First-principles data

[LDA] CdGeP2 chalcopyrite, point defect Hf_Cd, substitution level 1/16 (remark: doubtful: the moment doesn't fit the electron count, so bands are partly filled on this k-mesh): total magnetic moment per cell = 1.747 Bohr magnetons, largest single-site spin moment (m_max) = 0.708 Bohr magnetons
[SCAN+rVV10] tetragonal NpOSe (P4/nmm), neutral point defect Vac_Se, 24-atom host supercell: total magnetic moment per cell = 26 Bohr magnetons, largest single-site spin moment (m_max) = 3.552 Bohr magnetons
[GGA-PBEsol] monoclinic CrMgO4 (C2/m), neutral point defect Vac_Mg (site 2 of 2), 24-atom host supercell: total magnetic moment per cell = 2 Bohr magnetons, largest single-site spin moment (m_max) = 0.351 Bohr magnetons
[r²SCAN] triclinic BaI4O12Pd (P1), point defect F_O (site 4 of 12), doped with 4.17% fluorine: total magnetic moment per cell = 1 Bohr magnetons
[r2SCAN+D3(BJ)-ATM] tetragonal F13KSb4 (I-4), neutral point defect Vac_Sb, 36-atom host supercell: total magnetic moment per cell = 1 Bohr magnetons, largest single-site spin moment (m_max) = 0.167 Bohr magnetons
[LDA] trigonal S8Sn3Ti (P3m1), point defect As_S (site 6 of 8), substitution level 1/24 (remark: doubtful: the moment doesn't fit the electron count, so bands are partly filled on this k-mesh): total magnetic moment per cell = 0.749 Bohr magnetons, largest single-site spin moment (m_max) = 0.269 Bohr magnetons
[BEEF-vdW] hexagonal Ge3Si2Sn (P6_3mc), neutral point defect Vac_Si (site 2 of 2), 36-atom host supercell (remark: doubtful): total magnetic moment per cell = 0.329 Bohr magnetons, largest single-site spin moment (m_max) = 0.032 Bohr magnetons
[r²SCAN] SrCa2O3 (P-3m1), In substituting for Ca, 1 in 8: total magnetic moment per cell = 0.998 Bohr magnetons, largest single-site spin moment (m_max) = 0.341 Bohr magnetons
[LDA] NaH4AsO5 (P21/m), Mo substituting for As, 1 in 4: total magnetic moment per cell = 1 Bohr magnetons, largest single-site spin moment (m_max) = 0.742 Bohr magnetons
[GGA-PBEsol] tetragonal Co2Fe3Mn3Ni4 (P4mm), point defect Pt_Ni (site 1 of 4), doped with 25% platinum (remark: doubtful): total magnetic moment per cell = 12.95 Bohr magnetons
[GGA-PBEsol] cubic Rh7Sb6Yb4 (Im-3m), point defect Co_Rh (6-fold site), substitution level 1/14 (remark: doubtful): total magnetic moment per cell = 1.522 Bohr magnetons
[GGA-PBEsol] tetragonal GeMgP2 (I-42d), point defect Mn_Mg, substitution level 1/8: total magnetic moment per cell = 5.001 Bohr magnetons, largest single-site spin moment (m_max) = 3.915 Bohr magnetons
[GGA-PBEsol] triclinic Cl2CuGaI2 (P1), neutral point defect Vac_I (site 2 of 2), 36-atom host supercell: total magnetic moment per cell = 1 Bohr magnetons, largest single-site spin moment (m_max) = 0.221 Bohr magnetons
[GGA-PBEsol] ZnAl2Te4 (I-4), Fe substituting for Zn, 1 in 5: total magnetic moment per cell = 4 Bohr magnetons, largest single-site spin moment (m_max) = 3.076 Bohr magnetons
[HLE16] orthorhombic ordered MgS0.2Se0.8 (Immm), point defect Sb_S, substitution level 1/7: total magnetic moment per cell = 0.997 Bohr magnetons, largest single-site spin moment (m_max) = 0.323 Bohr magnetons
[r²SCAN] monoclinic In3N6Sc2Y (Cm), neutral point defect Vac_N (next to 3 In, 2 Sc and 1 Y), 24-atom host supercell (remark: doubtful: the moment doesn't fit the electron count, so bands are partly filled on this k-mesh): total magnetic moment per cell = 0.771 Bohr magnetons, largest single-site spin moment (m_max) = 0.091 Bohr magnetons